First-principles data

Crystal & Symmetry & System & experimental value & Method & Remark & Result \\
\hline
SiO2 & Pna21 & (100) surface, 10.2 Å film & SiO2 (phase not stated): mean surface energy = 0.287 J/m² & PBEsol & - & surface energy 2.04 J/m² \\
Hf4AlGe & I422 & - & - & PBEsol & - & density 11.74 g/cm³; mean nearest-neighbor separation 2.761 Å; mean Ge–neighbor distance (10 nearest neighbors) 2.790 Å; mean Al–neighbor distance (10 nearest neighbors) 2.790 Å \\
NiZnSb & F-43m & (110) surface, 4.1 Å film & - & PBEsol & doubtful & density of states N(E) averaged over approximately E_F ± 0.2 eV 0.658 states/eV per atom \\
ZnCdO2 & P4/mmm & - & - & PBEsol & - & atomic volume 11.5 A^3/atom \\
W2Mo2Se3Te5 & P3m1 & - & - & LDA & - & calculated widest band gap in the vicinity of the Fermi level 0.513 eV; calculated HOMO-LUMO gap 0.513 eV \\
NiAs-type CrTe & P63/mmc & (10-10) surface, 7.1 Å film & - & PBE & - & net spin moment 1.99 μB per atom \\
Sr3CaCd4Br16 & - & 2D sheet & - & LDA & doubtful: it includes the strain energy of another functional's geometry & E_mix (reference: CaCdBr4 and SrCdBr4 sheets of the same type) 0.658 meV per atom \\
TiNbGe2(010) surface & Cmmm & film thickness 9.4 Å & - & RPBE & - & density of states N(E) averaged over approximately E_F ± 0.2 eV 0.667 states/eV per atom \\
zinc-blende AlAs & F-43m & neutral aluminum self-interstitial, simulation box of 54 atoms & - & PBE & doubtful & total magnetic moment per cell 0.035 Bohr magnetons; largest local spin magnetic moment μ_spin 0.001 Bohr magnetons \\
SrCaTi2O6 & I-42m & (100) surface, 10.9 Å film & - & rigid-ion Morse (force field) & - & surface energy 1.58 J/m² \\
TiVSi4(010) surface & Amm2 & film thickness 3.5 Å & - & PBEsol & - & surface energy 2.30 J/m² \\
Sn4Se7S & P1 & - & - & PET-MAD-S 1.6 (machine-learned potential) & - & enthalpy of formation -0.39 eV atom⁻¹ \\
Pd2Pt2GeSi3 & Pm & neutral silicon self-interstitial, 32-atom supercell, elemental reference states & - & PBE & - & E_f 2.91 eV \\
InBiSb2Se2Te4 & Pm & - & - & r2SCAN & doubtful: the gap is so narrow that the bands may be inverted & hole effective mass m_h* harmonically averaged over directions 0.258 m_e \\
LaNi2Si & R-3m & (11-20) surface, 8.0 Å film & - & SevenNet-0 (machine-learned potential) & - & surface energy 0.98 J/m² \\
CdZn3O4 & P3m1 & - & - & PBE & - & length of lattice vector a 3.349 Å; unit-cell parameter c 11.03 Å; density 5.773 g/cm³; mean nearest-neighbor separation 2.015 Å; shortest interatomic distance d_min 1.972 Å \\